DFT results

[ωB97X-D3(BJ)] the reactant complex of the gas-phase protolysis Ir(CH2CHCHCH2)Cp + HCOOH → Ir(CH2CHCHCH2)(HCOO) + CpH, singlet: scissile Ir–C bond distance = 2.19 Å, Mayer bond order of the reaction's scissile Ir–C bond = 2.18, scissile H–O bond distance = 0.99 Å, Mayer bond order of the reaction's scissile H–O bond = 0.86, Ir–O separation for the bond created by the reaction = 3.43 Å, iridium-oxygen bond order from Mayer analysis for the bond that the reaction forms = 0.00